Simulation summary

1. β-gallia, Sb_Ga, on the 4i site with 6 O neighbours at a mean 2.00 Å: HSE06 (remark: the host's gap may be too narrow) E(0/2+) - E_VBM 3.56 eV, E_CBM - E(0/2+) 0.67 eV
2. monoclinic hafnium dioxide [No. 14], F_O–V_O, in its lowest form at each charge: HSE06 (remark: not checked against measurements) E(−/0) - E_VBM 5.38 eV, linear pressure coefficient of ε(0/-1) − E_VBM 7 meV/GPa, pressure coefficient of EC − ε(0/-1) -7 meV/GPa